DFT results

Within RPBE//r²SCAN+rVV10, the reaction O-H* + MoF6 → O-MoF5* + HF (first ligand exchange) on monoclinic HfO2(-111) with hydroxyl coverages of 2.3 OH/nm² (terminal) and 2.3 OH/nm² (bridging) (1.31 nm² cell) (remark: not checked against measurements; other bonds change too) is found to have a ΔE_ads before reaction (negative if bound) of -0.24 eV, a reaction energy from separated reactants to separated products of -1.20 eV and an E_rxn with the gaseous product still adsorbed, relative to the separated reactants of -0.52 eV. Within r²SCAN+rVV10, antipolar Pbca-HfO2 with 3.12% of the host cations replaced by barium and 1.56% of the oxygen sites left vacant to compensate (clamped to the polar phase's (111) plane at -3% biaxial strain, in its own lowest orientation, one quasi-random Hf31BaO63 cell) (remark: not checked against measurements) is found to have a pseudocubic short-axis length of 4.948 Å, a second-longest pseudocubic lattice parameter of 5.031 Å and a longest pseudocubic lattice constant of 5.183 Å. Within r²SCAN on r²SCAN+rVV10 geometries, a surface Ga atom (bonded to 3 O, and to O of the adsorbate; 2.0 Å below the adsorbate-free surface's top heavy atom) beside intact adsorbed hexafluoroacetylacetone (enol) on clean amorphous InGaZnO4 surface (coverage 0.86 per nm²) (remark: one small patch, and a learned potential made the glass; at best metastable, as a reacted form is lower; a bond of the surface opens) is found to have a Q_Bader of Ga (ground state) of 1.87 e and a final-state partial charge on Ga from Bader analysis, including the charge of the core hole of 2.25 e. Within RPBE//rev-vdW-DF2, the reaction ring-C5* → CCCCC* on Ir(211) (ring-C5: a ring of bare carbon atoms) is found to have a transition-state energy relative to the adsorbed reactant of 0.67 eV.